{"compound": "underdense amorphous InGaZnO4 of density 5.24 g/cm³", "system": "O atom (bonded to 2 In and 1 Ga; 3.74 Å from the defect) at interstitial H (charge -1; as a hydroxyl; nearest metals Ga at 2.5 Å, In at 2.6 Å, Zn at 2.8 Å, In at 3.0 Å and In at 3.1 Å)", "method": "r2SCAN", "remark": "such values missed their lab check; a learned potential made the glass; metals trap two of the electrons, and in HSE06 such forms are almost never as stable as charge +1", "¹⁷O quadrupole coupling constant (C_Q) [MHz]": 4.25, "asymmetry η_Q of the quadrupole coupling tensor": 0.41}